{"compound": "trigonal Rb2GeF6", "system": "gap: HSE06, wavelength: 589, thickness: 500", "method": "r²SCAN with independent particles and HSE06's gap, at long wavelengths", "long-wave refractive index by independent particles": 1.44, "long-wave birefringence by independent particles": 0.010, "experimental value": "Rb2GeF6 (phase not stated): refractive index = 1.3898 (at 589 nm, least principal value)"}